RPBE gives S on the Ni site at the (101) twin boundary in MnP-type NiSi (0.99 solutes per nm² of boundary) (remark: not checked against measurements; a lower structure may exist) a segregation energy from the same sort of site in bulk NiSi (negative if bound) (most stable site) of -1.47 eV.